Simulation summary

Ti2InN3(10-10) (P-3m1, trigonal), 5.3-Å-thick slab by SevenNet-0 (machine-learned potential) → surface energy 1.29 J/m2
wurtzite gallium phosphide(11-20), 5.8-Å-thick slab by PET-MAD-S 1.6 (machine-learned potential) → surface energy 0.85 J/m2 [measured: GaP (F-43m): surface energy 0.94 J/m² ((110) face, fracture energy, fracture experiments)]
Ga2NAs(11-20) (P3m1, trigonal), 5.4-Å-thick slab by PBEsol+D3(BJ) (remark: doubtful: it includes the strain energy of another functional's geometry) → surface energy 0.86 J/m2
silver (Ag), (111) slab, 21.5-Å-thick slab by SCC-DFTB (tight binding) → surface energy 1.08 J/m2 [measured: Ag (Fm-3m): mean surface energy 1.13 J/m² (solid-vapor interface)]